First-principles data

formula  space group  system  theory  remark  absorption index k at 589 nm
yttrium lutetium nitride (YLuN2)  P-3m1, #164  at 12 GPa  DFT-r2SCAN  doubtful  0.833